First-principles data

We ran PBEsol on Al4PtNi (Cmmm, #65) and found that its volume is 14.1 Å^3/atom.
We ran LDA on Sr2GaO3H (I4mm, #107) and found that its volume is 13.2 Å^3/atom.
We ran PET-OMat-S (machine-learned potential) on LiNi7 (Fm-3m, #225) and found that its volume is 10.7 Å^3/atom.
When Rb2TlGaSe6 (Cm, #8) is calculated with HSE06, the volume is 30.7 Å^3/atom.